Formula; Case; Theory; Remark; Initial-state oxygen 1s core-electron binding energy minus its mean value in the film without defects [eV]; O 1s binding energy shift without final-state effects, relative to the same atom in the absence of the defect [eV]
low-density amorphous InGaZnO4 (5.24 g/cm³); "O atom (bonded to 2 In, 1 Ga and 1 Zn; 2.74 Å from the defect) at an O vacancy (charge 0; the missing O was bonded to 1 In, 1 Ga and 1 Zn; nearest metals Ga at 1.5 Å, Zn at 1.7 Å, In at 2.3 Å, Zn at 3.0 Å and Zn at 3.2 Å)"; r2SCAN meta-GGA; "not checked against measurements; a learned potential made the glass; the structure isn't a minimum in HSE06; with the core hole its sign may differ"; -0.16; -0.26